DFT results

Calculations on HfSSe (P2/m) with PBE+D3(BJ) yield a density ρ of 6.956 g/cm^3, a nearest-neighbor distance averaged over all atoms of 2.584 Å, a cell parameter a of 5.965 Å, a lattice constant b of 3.660 Å, a c-axis length of 6.333 Å and a conventional unit-cell parameter β of 91.16 deg.

With PBE+D3(BJ), we obtain for ordered GaSe<sub>0.5</sub>S<sub>0.5</sub> (R3m) a density ρ of 4.487 g/cm^3, a nearest-neighbor distance averaged over all atoms of 2.419 Å, a cell parameter a of 3.696 Å and an avg. NN distance at the Ga site (4 neighbors) of 2.429 Å.

Calculations on ordered Mo<sub>0.5</sub>W<sub>0.5</sub>S<sub>1.5</sub>Se<sub>0.5</sub> (P3m1) with PBE+D3(BJ) yield a density ρ of 7.019 g/cm^3, a nearest-neighbor distance averaged over all atoms of 2.425 Å, a cell parameter a of 3.181 Å, a c-axis length of 12.28 Å and an avg. NN distance at the Mo site (6 neighbors) of 2.457 Å.

Calculations on Ba2CuTeO6 (I4/mmm) with PBEsol yield a density ρ of 7.015 g/cm^3, a nearest-neighbor distance averaged over all atoms of 2.131 Å and an avg. NN distance at the Ba site (8 neighbors) of 2.855 Å.

With PBEsol, we obtain for AlGaAu (F-43m) (+3% biaxial strain in the (001) plane) a density ρ of 8.765 g/cm^3, a nearest-neighbor distance averaged over all atoms of 2.627 Å, a minimum distance from Ga to its nearest neighbors of 2.627 Å, a first-shell Ga bond distance (max.) of 2.627 Å and an out-of-plane strain ε<sub>⊥</sub> for the (001) orientation of -3.936 %.

With PBE, we obtain for Al<sub>2</sub>CoNiRu (I4mm) a density ρ of 6.998 g/cm^3, a nearest-neighbor distance averaged over all atoms of 2.483 Å, a cell parameter a of 3.092 Å, a c-axis length of 13.54 Å and an avg. NN distance at the Co site (14 neighbors) of 2.727 Å.

Calculations on MnNiSb (I-4m2) with PBEsol (remark: not the ground state) yield a density ρ of 7.883 g/cm^3, a nearest-neighbor distance averaged over all atoms of 2.525 Å, a cell parameter a of 4.139 Å, a c-axis length of 5.788 Å and an avg. NN distance at the Ni site (8 neighbors) of 2.525 Å. In experiments on MnNiSb (C1_b half-Heusler, F-43m), the density is 7530 kg/m³.

Calculations on Sn<sub>2</sub>ZnCaLi<sub>4</sub> (R-3m) with PBE yield a density ρ of 3.874 g/cm^3, a nearest-neighbor distance averaged over all atoms of 2.779 Å, a cell parameter a of 4.762 Å, a c-axis length of 24.27 Å and an avg. NN distance at the Zn site (8 neighbors) of 2.803 Å.

With PBE+D3(BJ), we obtain for BP (Fmm2) a density ρ of 2.189 g/cm^3, a nearest-neighbor distance averaged over all atoms of 1.844 Å, a cell parameter a of 3.201 Å, a lattice constant b of 7.165 Å, a c-axis length of 5.528 Å and a shortest interatomic distance involving B of 1.844 Å. In experiments on BP (cubic, F-43m), the density is 2.97 g/cm³ (theoretical density).

Calculations on Ge2BiInTe5 (R3m) with rev-vdW-DF2 yield a density ρ of 6.655 g/cm^3, a nearest-neighbor distance averaged over all atoms of 2.952 Å, a cell parameter a of 4.258 Å, a c-axis length of 52.77 Å and an avg. NN distance at the In site (6 neighbors) of 3.044 Å.

With PBEsol, we obtain for SeSnO<sub>4</sub> (Cmmm) a density ρ of 6.026 g/cm^3, a nearest-neighbor distance averaged over all atoms of 2.046 Å, a cell parameter a of 6.701 Å, a lattice constant b of 6.749 Å, a c-axis length of 3.188 Å and an avg. NN distance at the Se site (6 neighbors) of 2.047 Å.

Calculations on MnFe<sub>2</sub>O<sub>4</sub> (manganous ferrite) (F-43m) with PBEsol yield a density ρ of 5.368 g/cm^3, a nearest-neighbor distance averaged over all atoms of 1.907 Å, a cell parameter a of 8.295 Å and an avg. NN distance at the Fe site (6 neighbors) of 2.036 Å. Measurements on MnFe2O4 (spinel, Fd-3m) find a density of 5 g/cm³ (X-ray density).

Calculations on WMoO<sub>5</sub> (Amm2) with LDA yield a density ρ of 6.621 g/cm^3, a nearest-neighbor distance averaged over all atoms of 1.889 Å, a cell parameter a of 3.767 Å, a lattice constant b of 3.716 Å, a c-axis length of 12.89 Å and an avg. NN distance at the Mo site (6 neighbors) of 1.953 Å.

With r2SCAN, we obtain for PbSi<sub>2</sub> (P3m1) a density ρ of 5.646 g/cm^3, a nearest-neighbor distance averaged over all atoms of 2.517 Å, a cell parameter a of 3.867 Å, a c-axis length of 23.93 Å and an avg. NN distance at the Pb site (4 neighbors) of 3.163 Å.

Calculations on ordered In<sub>0.5</sub>Ga<sub>0.5</sub>Sb (P3m1) with PBEsol yield a density ρ of 5.619 g/cm^3, a nearest-neighbor distance averaged over all atoms of 2.714 Å, a cell parameter a of 4.461 Å, a c-axis length of 14.68 Å and an avg. NN distance at the Sb site (4 neighbors) of 2.740 Å.

Calculations on VNbHfSi<sub>6</sub> (P2) with PBE yield a density ρ of 6.199 g/cm^3, a nearest-neighbor distance averaged over all atoms of 2.553 Å, a cell parameter a of 4.762 Å, a lattice constant b of 6.599 Å, a c-axis length of 4.805 Å and a conventional unit-cell parameter β of 119.5 deg.

With PBEsol, we obtain for GaAu<sub>2</sub> (P6<sub>3</sub>/mmc) a density ρ of 15.21 g/cm^3, a nearest-neighbor distance averaged over all atoms of 2.692 Å, a cell parameter a of 4.564 Å, a c-axis length of 5.613 Å and an average distance from the Au site to the atoms in its nearest-neighbour shell of 2.915 Å.

With PBE, we obtain for HfZr<sub>2</sub>SiO<sub>8</sub> (Cmmm) a density ρ of 6.133 g/cm^3, a nearest-neighbor distance averaged over all atoms of 1.939 Å, a cell parameter a of 6.688 Å, a lattice constant b of 6.689 Å, a c-axis length of 6.259 Å and an avg. NN distance at the Hf site (6 neighbors) of 2.109 Å.

Calculations on Au<sub>2</sub>Zr (I4/mmm) with PBEsol yield a density ρ of 14.72 g/cm^3, a nearest-neighbor distance averaged over all atoms of 2.883 Å, a cell parameter a of 3.540 Å, a c-axis length of 8.732 Å and an avg. NN distance at the Zr site (10 neighbors) of 2.902 Å. As measured, it has a = 3.53 Å (MoSi2 type).

With PBE, we obtain for PdPtTi<sub>6</sub> (P4/mmm) a density ρ of 7.486 g/cm^3, a nearest-neighbor distance averaged over all atoms of 2.824 Å, a cell parameter a of 4.081 Å, a c-axis length of 7.841 Å and an avg. NN distance at the Ti site (12 neighbors) of 2.848 Å.

Calculations on SnInCu (P3m1) with PBE yield a density ρ of 7.443 g/cm^3, a nearest-neighbor distance averaged over all atoms of 2.726 Å, a cell parameter a of 3.494 Å, a c-axis length of 6.269 Å and an avg. NN distance at the Cu site (12 neighbors) of 3.112 Å.

Calculations on HfSi<sub>2</sub>O<sub>6</sub> (C222) with LDA yield a density ρ of 3.661 g/cm^3, a nearest-neighbor distance averaged over all atoms of 1.648 Å, a cell parameter a of 5.156 Å, a lattice constant b of 9.770 Å, a c-axis length of 5.954 Å and an avg. NN distance at the Hf site (4 neighbors) of 1.917 Å.

Calculations on L12 Pt3Ga (Pm-3m) with PBEsol yield a density ρ of 18.44 g/cm^3, a nearest-neighbor distance averaged over all atoms of 2.753 Å, a cell parameter a of 3.893 Å and an avg. NN distance at the Pt site (12 neighbors) of 2.753 Å. As measured, Pt3Ga (Pm-3m) has a = 3.893 Å (L1_2).

Calculations on SrZrPt4 (F-43m) with PBEsol yield a density ρ of 14.58 g/cm^3, a nearest-neighbor distance averaged over all atoms of 2.837 Å, a cell parameter a of 7.589 Å and an avg. NN distance at the Sr site (16 neighbors) of 3.181 Å.